DFT results

## NaHf(CN2)N [Cmme]
r²SCAN results
density: 4.25 g/cm³
energy above competing phases: 231 meV/atom
cohesive energy: 5.69 eV/atom

## Br2CdCsI [P4/mmm]
r²SCAN results
density: 4.79 g/cm³
energy above competing phases: 41 meV/atom
cohesive energy: 2.49 eV/atom

## B8Hf3SbTi2 [P-6m2]
r²SCAN results
density: 9.16 g/cm³
cohesive energy: 6.69 eV/atom
states at Fermi level: 0.17 per eV per atom

## TlHfO(AsO4) [Pna21]
r²SCAN results
density: 6.76 g/cm³
energy above competing phases: -17 meV/atom
cohesive energy: 5.42 eV/atom

## CoGe2 (cobalt digermanide) [Cmce]
r²SCAN results
density: 8.00 g/cm³
energy above competing phases: 60 meV/atom
cohesive energy: 4.17 eV/atom
states at Fermi level: 0.33 per eV per atom
expt.: CoGe2 (face-centered orthorhombic): density 7.5 g/cm³

## NSnY3 [Pm-3m]
r²SCAN results
density: 6.03 g/cm³
energy above competing phases: 44 meV/atom
cohesive energy: 5.28 eV/atom
states at Fermi level: 0.54 per eV per atom

## AgGaSe4Zn2 [I-4]
r²SCAN results
density: 5.45 g/cm³
cohesive energy: 3.02 eV/atom

## CsAg2TaTe4 [Ama2]
r²SCAN results
density: 5.78 g/cm³
energy above competing phases: -10 meV/atom
cohesive energy: 3.50 eV/atom

## CoCsNi2O6 [P-31m]
r²SCAN+U+rVV10 results
density: 4.79 g/cm³
energy above competing phases: -22 meV/atom

## ordered SnSb0.5As1.5 [I4/mmm]
r²SCAN+rVV10 results
density: 6.83 g/cm³
energy above competing phases: 33 meV/atom
cohesive energy: 3.19 eV/atom
states at Fermi level: 0.44 per eV per atom

## dicesium tin hexaiodide double perovskite
r²SCAN results
density: 4.59 g/cm³
energy above competing phases: -29 meV/atom
cohesive energy: 2.42 eV/atom

## B2GeMo3Sc2 [I-42m]
r²SCAN results
density: 6.91 g/cm³
energy above competing phases: 89 meV/atom
cohesive energy: 5.67 eV/atom
states at Fermi level: 0.22 per eV per atom

## Pb2Sb2O7 (lead pyroantimonate) [I41md]
r²SCAN results
density: 8.40 g/cm³
energy above competing phases: 87 meV/atom
cohesive energy: 4.20 eV/atom
states at Fermi level: 0.28 per eV per atom

## chalcopyrite zinc germanium dinitride
r²SCAN results
density: 6.06 g/cm³
energy above competing phases: 6 meV/atom
cohesive energy: 4.04 eV/atom

## MoO9Te3 [P31c]
r²SCAN+rVV10 results
density: 5.75 g/cm³
energy above competing phases: 32 meV/atom
cohesive energy: 4.39 eV/atom

## BaN6Tc3 [P-62m]
r²SCAN results
density: 6.15 g/cm³
cohesive energy: 5.29 eV/atom
states at Fermi level: 0.245 per eV per atom

## GeNa2S3 [P21/c]
r²SCAN results
density: 2.55 g/cm³
energy above competing phases: -10 meV/atom
cohesive energy: 3.47 eV/atom
expt.: density 2.6 g/cm³ (monoclinic, calculated from lattice parameters, X-ray)

## Sb2Zn [I41/amd]
r²SCAN results
density: 5.63 g/cm³
energy above competing phases: 20 meV/atom
cohesive energy: 2.26 eV/atom
states at Fermi level: 0.07 per eV per atom

## BiInS2 [R-3m]
r²SCAN results
density: 6.13 g/cm³
energy above competing phases: 169 meV/atom
cohesive energy: 3.05 eV/atom
states at Fermi level: 0.00 per eV per atom

## Nb5Te4 [I4/m]
r²SCAN results
density: 8.11 g/cm³
energy above competing phases: 17 meV/atom
cohesive energy: 5.03 eV/atom
states at Fermi level: 0.57 per eV per atom

## C2CdN4Zn [I-42d]
r²SCAN+rVV10 results
density: 3.68 g/cm³
energy above competing phases: 46 meV/atom
cohesive energy: 4.75 eV/atom

## Be5Te3Se2 [I-4m2]
r²SCAN results
density: 4.77 g/cm³
energy above competing phases: 34 meV/atom
cohesive energy: 3.71 eV/atom

## LiTiMoO4 [P4122]
r²SCAN+U results
density: 4.50 g/cm³
energy above competing phases: 6 meV/atom

## CoNSr [Cmcm]
r²SCAN results
density: 4.75 g/cm³
energy above competing phases: 34 meV/atom
cohesive energy: 4.33 eV/atom
states at Fermi level: 0.23 per eV per atom

## LiTiPtGa [I-4m2]
HSE results
density: 9.24 g/cm³
energy above competing phases: 292 meV/atom

## Ba16GeO17 [P21/m]
r²SCAN+rVV10 results
density: 5.95 g/cm³
energy above competing phases: 37 meV/atom
cohesive energy: 5.34 eV/atom

## NbO5Pa [Pnma]
revTPSS results
density: 6.70 g/cm³

## HgP2 [Pna21]
r²SCAN+rVV10 results
density: 6.39 g/cm³
energy above competing phases: 3 meV/atom
cohesive energy: 2.61 eV/atom

## AgF6InZn [R3]
r²SCAN+rVV10 results
density: 5.30 g/cm³
energy above competing phases: 41 meV/atom
cohesive energy: 3.79 eV/atom

## HfO9Si3Tl2 [P63/m]
r²SCAN results
density: 6.24 g/cm³
energy above competing phases: -20 meV/atom
cohesive energy: 6.13 eV/atom

## PtSnSb2 [P-1]
r²SCAN+rVV10 results
density: 8.96 g/cm³
cohesive energy: 4.19 eV/atom
states at Fermi level: 0.04 per eV per atom

## KVWO6 [Pna21]
r²SCAN results
density: 4.54 g/cm³
energy above competing phases: 13 meV/atom
cohesive energy: 5.81 eV/atom